First-principles data

Task: estimate the PBEsol result for ordered Sn0.5Si0.5O2 (space group F-43m).
Answer: V/N 22.4 Å³ per atom

Task: estimate the TPSS result for ordered GaSi0.5Ge0.5O3 (space group P31m).
Answer: V/N 12.4 Å³ per atom